Computed values

With r2SCAN+rVV10, we obtain for a 3-layer stack of WS2 in AbA BcB CaC stacking (sites lettered from the bottom, anions in capitals, doped by two symmetric gates, carriers at 300 K, atoms held fixed, steps are vacuum above minus below, each extrapolated to the plane midway between the outermost atoms) (remark: this method missed its lab check) a potential step at a p-type carrier density of 3×10¹³ cm⁻² of -50.1 mV, a potential step at a p-type carrier density of 1×10¹³ cm⁻² of -85.2 mV, a potential step at a p-type carrier density of 0.3×10¹³ cm⁻² of -100.8 mV, a Δφ at zero carrier concentration of -107.9 mV, a step in electrostatic potential with 0.3×10¹³ excess electrons per cm² of -81.0 mV and a step in electrostatic potential with 1×10¹³ excess electrons per cm² of -46.6 mV.
With DD-PBE0 on HSE06 geometries, we obtain for the boron interstitial in m-HfO$_2$ (charge +2, spin 1/2, about C1 symmetry, nucleus: Hf with 7 O at 2.05 to 2.27 Å, 2.91 Å from the atom with the most spin) (remark: this charge is never the stable one) a spin-up minus spin-down electron count in the atom's Voronoi cell of 0.097 electrons.
Calculations on Al(acac)(CH$_3$) adsorbed on Al/Sc-terminated Al$_3$Sc(111) (acac: acetylacetonate) with rev-vdW-DF2 (remark: some starts fell apart, so it may be short-lived) yield a shortest adsorbate-surface Al-Al bond length of 2.69 Å, a minimum adsorbate–surface Al–Sc distance of 3.08 Å, a minimum adsorbate–surface O–Sc distance of 2.19 Å, a minimum adsorbate–surface O–Al distance of 1.93 Å, a length of the longest Al-C bond within the adsorbed species of 2.09 Å and a longest carbon-carbon bond length in the adsorbate of 1.51 Å.
With harmonic transition-state theory on r2SCAN+rVV10//rev-vdW-DF2, we obtain for cleavage of SiCl$_3$CH$_2$CHCH$_2$* into CH$_2$CHCH$_2$* and SiCl$_3$* on δ-Ni$_2$Si(100) terminated by Ni (axis convention b < a < c) (remark: the same calculation in rev-vdW-DF2 missed its lab check on barriers) a decadic logarithm of the forward rate coefficient in s⁻¹ at 200 °C of -4.2, a decadic logarithm of the forward rate coefficient in s⁻¹ at 300 °C of -1.1, a decadic logarithm of the forward rate coefficient in s⁻¹ at 400 °C of 1.1, a 300 °C reverse rate constant per site at unit coverages, log10(k/s⁻¹) of -8.3 and a log10 of the probability of reaction per surface impingement from the gas at 300 °C of -2.8.
Calculations on a monolayer of HfSe$_2$ atop a polar Ga$_2$Se$_3$ monolayer isostructural with α-In$_2$Se$_3$ (1×1 cell on a 1×1 polar layer, mismatch taken up by the polar layer, as its dipole flips from pointing away from HfSe$_2$ to pointing at it) with r2SCAN+rVV10 (remark: not checked against measurements; rough, as the gap is nearly or fully closed) yield an energy difference per unit area (final minus initial) of 0.71 meV/Å², a conduction-band offset shift Δ[E$_c$(HfSe$_2$) − E$_c$(polar layer)] of -1.112 eV and a mean electrostatic potential shift Δφ at the atoms of HfSe$_2$ minus that at the atoms of the polar layer of 1.238 V.
With HSE06 on r2SCAN geometries, we obtain for an In atom (bonded to 6 O at 2.09 to 2.33 Å) in low-density amorphous InGaZnO$_4$ (5.24 g/cm³) (quenched structure 6, no defects) (remark: such values missed their lab check, which had only other elements; a learned potential made the glass) a ¹¹⁵In quadrupolar coupling constant C_Q of -200 MHz.
With ωB97M-V/C-PCM//B3LYP-D4, we obtain for the aqueous cleavage of the Si-Si bond of Si(OSiH3)3-SiH3 (a cluster model of silicon under its native oxide) by HF (3 further explicit waters, etchant at 1 mol/L, associative path) (remark: this method missed its lab check) a Gibbs energy change ΔG for forming the prereaction complex from the separated reactants at 25 °C of 39.2 kJ/mol, a free energy of activation from the separated reactants to the first transition state at 25 °C (Si–F bond formation with 2 hydrogen transfers) of 74.9 kJ/mol, a ΔG(INT1, adduct) at 25 °C relative to separated reactants of 64.3 kJ/mol, a G$_{rel}$ of the second TS (Si–Si bond rupture, 25 °C, zero at the isolated reactants) of 116.4 kJ/mol, a Gibbs energy of the 2nd intermediate with respect to the infinitely separated reactants at 25 °C (bond ruptured, new group attached to the centre) of 99.4 kJ/mol and a Gibbs free energy change at 25 °C from the isolated reactants to the third transition state (transfer of hydrogen) of 100.0 kJ/mol.
With r2SCAN+rVV10, we obtain for a superlattice of alternating (111) layers of perovskite SrTiO$_3$ and LaScO$_3$ (1/1 periodicity in cation planes, stress-free cell of Pc symmetry) (remark: not checked against measurements) a mean bond distance around Ti of 1.962 Å, a minimum Ti bond distance d$_{min}$ of 1.942 Å, an effective coordination number (ECoN) of Ti of 6, a maximum titanium offset with respect to its site in the ideal structure of 0.02 Å and a maximum oxygen offset with respect to its site in the ideal structure of 0.46 Å.
Calculations on the second transition state in the aqueous cleavage of the Si-N bond of Si(NH2)3-NHSiH3 (a cluster model of silicon nitride) by HO2⁻ (keeping its O-O bond) (3 further explicit waters, etchant at 1 mol/L, associative path; at this point: H transfer) with ωB97M-V/SMD//B3LYP-D4 yield a bond order (Wiberg) of the Si–N linkage to the departing fragment of 0.44, a partial charge on the central Si from IAO population analysis of 1.68 e and an IAO partial charge of the leaving nitrogen atom of -1.06 e.
With HSE06-D3(BJ)//r2SCAN+rVV10 with a CCSD(T) cluster correction, we obtain for the etch step (*Ge)2(*GeH)Si(OH) + HF(g) + HF(g) → (*Ge)2(*GeH)SiF + HF(g) + H2O(g) (HF replacing OH, with a second HF as the proton's relay) on Si0.5Ge0.5(100), with OH on each dimer's Si and H on its Ge, on alternate sides of the row (at the Si that starts bonded to O at 1.66, Ge at 2.39, Ge at 2.39 and Ge at 2.46 Å, whose 1.66 Å bond breaks, 1.22 nm² cell) (remark: r2SCAN+rVV10 missed its lab check on barriers; one random arrangement of the alloy) an activation energy from the adsorbed state of 1.03 eV, an energy of the transition state with respect to the infinitely separated reactants of 0.02 eV, an energy barrier for the back reaction from the adsorbed product complex of 1.18 eV and an overall energy barrier (largest increase from any state to a subsequent one, including desorption) of 1.03 eV.
With rev-vdW-DF2//r2SCAN+rVV10, we obtain for the reaction Ru(C6H6)(chd) → C12H13Ru* + H* (by C-H scission; Ru(C6H6)(chd) = (benzene)(1,3-cyclohexadiene)ruthenium) at a full inhibitor layer of butanethiol (bound by BuSH → C4H9S* + ½ H2; 5.7 per nm²) on clean ruthenium (0001) surface (surface cell area 1.57 nm²) (remark: not checked against measurements; a surface atom is drawn up, over an unknown barrier; from a constrained structure, not a true saddle) an energy of the transition state with respect to the separated reactants of 7.12 eV, an activation barrier from the adsorbed state of 7.60 eV and a change in transition-state energy due to the inhibitor (inhibited − uninhibited, most favorable site on each) of 9.74 eV.
Calculations on the reaction of CrO$_2$Cl$_2$ with SiH$_4$ to form CrO$_2$(SiH$_3$)Cl and HCl in the gas phase with CCSD(T)//ωB97X-D3(BJ) (remark: not checked against measurements; a large T1 diagnostic; a species has a lower, rearranged form) yield a ΔH$_{rxn}$ at 298 K of 27.6 kJ/mol.
With r2SCAN+rVV10, we obtain for the reaction Hf(OiPr)4 → C12H27HfO4* + H* (by C-H scission; Hf(OiPr)4 = tetraisopropoxohafnium) on clean tungsten (110) surface (surface cell area 1.48 nm²) (remark: not checked against measurements) a reaction energy before product desorption, relative to the separated reactants of -4.68 eV.
With DD-RSH-CAM, we obtain for a boron substitutional on oxygen in rhombohedral LiNbO$_3$ (space group R3c, #161) (remark: an unsure finite-size correction) a (3+/5+) level relative to the valence band maximum of 4.86 eV and a (3+/5+) level's depth below the conduction band minimum of 1.43 eV.
Calculations on the encounter complex in the gas-phase formation of SiCl(OH)(OSiH$_3$)$_2$ from HCl and Si(O)(OSiH$_3$)$_2$ (singlet; second reactant: a molecular model of a silanone, which is an Si=O; surface modeled: silica) with ωB97X-D3(BJ) yield a H–Cl separation for the bond that undergoes scission in the reaction of 1.34 Å, a MBO of the H–Cl bond that breaks in the reaction of 0.86, a H–O distance (bond formed in the reaction) of 1.62 Å, a Mayer bond order (MBO) of the H–O bond created during the reaction of 0.11, a Si–Cl distance (bond formed in the reaction) of 3.72 Å and a Mayer bond order (MBO) of the Si–Cl bond created during the reaction of 0.04.
With rev-vdW-DF2, we obtain for AlH(CH$_3$)$_2$_ad on the NiAl(110) facet terminated by both Al and Ni and already bearing Cl adatoms at an areal density of 7.5 nm⁻² (supercell area of 0.94 nm²) (remark: the layer rearranges into a higher form than its reference, and a lower one may exist) a minimum adsorbate–surface Al–Ni distance of 2.53 Å, a shortest adsorbate-surface Al-Al bond length of 2.81 Å, a minimum adsorbate–surface C–Al distance of 2.42 Å, a minimum adsorbate–surface H–Ni distance of 1.53 Å, a length of the longest Al-C bond within the adsorbed species of 2.04 Å and a length of the Al–H bond in the adsorbed state of 1.90 Å.
With r2SCAN meta-GGA, we obtain for a silicon–oxygen divacancy in low quartz (SiO$_2$) (M$_{tot}$ = 1 μ_B at q = -1, M$_{tot}$ = 0 μ_B at q = -2) (remark: it has rearranged away from the named sites; from an extrapolated curve; such barriers missed their lab check, and real ones can be far lower) a classical hole capture barrier at charge -2 from the configuration coordinate diagram of 1.81 eV.
Calculations on SiCl$_2$F$_2$ adspecies on the Si termination of CoSi$_2$(111) with rev-vdW-DF2 yield a length of the F–Si bond in the adsorbed state of 1.58 Å and a length of the Si–Cl bond in the adsorbed state of 2.02 Å.
Calculations on P-O acid hydrolysis in PO(OH)$_2$-OPO(OH)$_2$ (cluster model of PSG, etchant: H$_3$O⁺, solvent: water) (1 M etchant, 3 more waters treated explicitly, associative channel) with r2SCAN-D4/SMD//B3LYP-D4 (remark: this method missed its lab check; probably too high, as the hydronium must stay beside the bond) yield a Gibbs energy change ΔG for forming the prereaction complex from the separated reactants at 25 °C of -18.2 kJ/mol, a ΔG(separated reactants → intermediate adduct) at 25 °C of 68.6 kJ/mol, a Gibbs free energy of TS2 (P–O bond cleavage with 3 H transfers) relative to the separated reactants at 25 °C of 60.9 kJ/mol and a relative Gibbs energy of the post-reaction complex (25 °C, separated reactants as zero) of -31.3 kJ/mol.
Calculations on interstitial Rh in 4H-SiC (space group P63mc) (net spin 2 μB at charge +1 and 1 μB at charge 0, in a metastable form at charge 0) with HISS (remark: the spin is unsure) yield a total mass-weighted distortion ΔQ (+1/0) of 10.09 amu^½ Å and a largest single-atom relaxation between charge states +1 and 0 of 0.92 Å.
Calculations on an isolated Mg⁰–Ag⁰ atom pair (lowest electronic state found, positive when Ag carries the partial positive charge) with scalar-relativistic r2SCAN yield a μ at 0.2 Å separation of -1.17 D, a μ at 0.25 Å separation of -2.05 D, a μ at 0.3 Å separation of -2.79 D, a μ at 0.35 Å separation of -3.52 D, a μ at 0.4 Å separation of -0.01 D and a μ at 0.45 Å separation of 0.48 D.
Calculations on interstitial N$_2$ in amorphous In-Zn-O (In:Zn = 1:3) (at a site beside a void where it rests at charge 0 as an N2 molecule, with N bonded to Zn at 2.23 Å, and N bonded to Zn at 2.38 Å, Fermi level at the conduction band minimum, against N2 gas) with r2SCAN meta-GGA (remark: a learned potential made the glass; not checked against measurements; without dispersion; one site in one model) yield a formation energy at charge 0 of 2.43 eV.
With HSE06 ΔSCF on r2SCAN geometries, we obtain for the nitrogen interstitial next to substitutional selenium in Si (charge +1, atom: Si with 3 Si at 2.34 to 2.37 Å and 1 Se at 2.45 Å, 2.4 Å from the defect) (remark: such values missed their lab check; one k-point can split like atoms by about 0.3 eV; the frozen core may make Si's shifts 10 to 20% too large) a Si 2p core-level shift (CLS) referenced to the ideal bulk crystal of 1.15 eV.
With ωB97M-V//ωB97X-D3(BJ), we obtain for the reaction GeF$_2$(OH)$_2$(g) + e⁻ → GeF(OH)$_2$⁺(g) + F(g) + 2e⁻ (remark: not checked against measurements) a minimum energy thermochemically required for the reaction at 0 K of 13.78 eV.
With B2GP-PLYP-D3(BJ)//ωB97X-D3(BJ), we obtain for the gas-phase dissociation SiH2(OH)2 → SiH(OH)2 + H (remark: not checked against measurements) a bond strength (BDE, 0 K) of 3.94 eV.
With rev-vdW-DF2, we obtain for an ordered monolayer of the phosphonic acid C18H39O3P (R-PO(OH)2 → RPO3* + H2, R = octadecyl) on bare Mo(110) substrate (packing density 4.77 molecules/nm², 1 per supercell) (remark: this kind of calculation missed its lab check; such changes were mostly too negative) a ΔWF upon coating of -1.32 eV.
Calculations on the gas-phase dissociation W(OMe)3 → W(OMe)2 + OCH3 with B2GP-PLYP-D3(BJ)//ωB97X-D3(BJ) (remark: not checked against measurements; a ground state's spin is unsure) yield a bond strength (BDE, 0 K) of 3.68 eV.
With RPBE + a Boltzmann size-effect model, we obtain for hexagonal Li$_5$Ni$_3$N$_3$ (space group P$\bar{6}$2m, #189) (single-crystalline, specularity parameter p = 0, average over crystal orientations) (remark: not checked against measurements; its bulk resistivity comes from a calculation that missed its lab check) a thin-film resistivity at 295 K and 5 nm thickness of 305 μΩ-cm, a thin-film resistivity at 295 K and 10 nm thickness of 169 μΩ-cm, a thin-film resistivity at 295 K and 20 nm thickness of 99.9 μΩ-cm and a thin-film resistivity at 295 K and 50 nm thickness of 59.0 μΩ-cm.
With ωB97M-V//ωB97X-D3(BJ), we obtain for gaseous Mo(CO)3(PF3) (name: tricarbonyl(trifluorophosphine)molybdenum) an rms radius of the added electron's orbital at the anion equilibrium geometry of 2.2 Å.
With HSE06 hybrid DFT, we obtain for polar o-HfO$_2$ with 6.25% of the cations replaced by Nd and 1.56% of the O sites left vacant as compensation (fully relaxed, single Hf$_{30}$Nd$_2$O$_{63}$ SQS) a mean strain-clamped static permittivity, electronic plus ionic of 21.6, an ε$_{11}$^S (static, a = long axis) of 19.0, a static relative permittivity ε$_r$ along the b axis at constant strain of 22.7 and a clamped static relative permittivity along the polar axis c of 22.9.
Calculations on the bimolecular gas-phase exchange MoO$_2$Br$_2$ + BH$_3$ → MoH(O)$_2$Br + BH$_2$Br with ωB97M-V//ωB97X-D3(BJ) (remark: not checked against measurements) yield a ΔH$_{rxn}$ at 298 K of 37.4 kJ/mol, a ΔG$_{rxn}$ (100 °C, 1 bar) of 28.0 kJ/mol, a ΔG$_{rxn}$ (200 °C, 1 bar) of 25.4 kJ/mol, a ΔG$_{rxn}$ (300 °C, 1 bar) of 22.7 kJ/mol and a ΔG$_{rxn}$ (400 °C, 1 bar) of 20.0 kJ/mol.
With rev-vdW-DF2 on r2SCAN+rVV10 geometries, we obtain for one Ga atom on free-standing monolayer 1T-PtS2 with two S vacancies, one in each face and as close as they can be (remark: not checked against measurements; the empty opening is metastable; leaving the opening costs more) an energy barrier for passing through the monolayer from its lowest-energy site of 1.25 eV.